r2SCAN+rVV10 run on C11H15N3O3 (P-1) finished: calculated smallest direct band-gap energy E_g,dir = 3.06 eV
hybrid DFT (HSE06) run on Rb2NiPt2Se4 (Fmmm, no. 69) finished: calculated smallest direct band-gap energy E_g,dir = 1.72 eV, calculated electronic band gap E_g with SOC included = 1.54 eV, calculated E_g^dir (with SOC) = 1.67 eV